First-principles data

Formula; Space group; System; Functional; Calculated electronic gap between occupied and empty levels [eV]
Ge7Si; P3m1; As substituting for Si, 1 in 4; DFT-PBE; 0.000